Simulation summary

Task: estimate the HSE06 with r2SCAN's spin-orbit shift result for monolayer MgBr2 stacked on monolayer arsenene.
Answer: calculated lower sheet's gap 2.12 eV and calculated upper sheet's gap 5.90 eV

Task: estimate the r2SCAN+rVV10 result for Mg4Ta2O9(0001) (P-3c1) on CdTe(111)B (F-43m).
Answer: work of separation 0.753 J/m², shortest distance across 2.23 Å and interface dipole -0.914 eV